Computed values

We ran r2SCAN+rVV10, quasi-harmonic to first order on Ca2HfO4 (Pbam) and found that its c-axis CTE at 300 K (r2SCAN) is 8.1 10⁻⁶/K.

We ran r2SCAN, quasi-harmonic to first order on Sc5Ge3 (P63/mcm) and found that its c-axis CTE at 300 K (r2SCAN) is 13.8 10⁻⁶/K.

We ran r2SCAN, quasi-harmonic to first order on MgZr2O5 (Cmcm) and found that its c-axis CTE at 300 K (r2SCAN) is 8.5 10⁻⁶/K.